Crystal	System	Functional	Remark	Result
amorphous In-Zn-O with In:Zn = 1:3	In atom (bonded to 5 O; to 6 O without the defect; 2.66 Å from the defect) at an O vacancy (charge +2; the missing O was bonded to 2 In and 2 Zn; nearest metals Zn at 1.8 Å, Zn at 2.4 Å, In at 2.6 Å, Zn at 2.6 Å and In at 2.7 Å)	DFT-r2SCAN	such values missed their lab check, which had only other elements; a learned potential made the glass	¹¹⁵In quadrupole coupling C_Q (eQV_zz/h) 332 MHz; electric-field-gradient (EFG) asymmetry η 0.14
wurtzite GaN with 4.17% Ca and 4.17% Hf on the cation sublattice	σ = 0, Ga44Ca2Hf2N48 SQS (one configuration), homogeneous P reversal, wurtzite → h-BN-like → inverted wurtzite	DFT-r2SCAN	the same calculation in r2SCAN+rVV10 missed its lab check; real films switch at far lower fields	theoretical intrinsic coercivity from the steepest slope of the polarization-reversal path, forward 35.5 MV/cm; intrinsic switching field from the maximum slope of the energy path, backward 34.4 MV/cm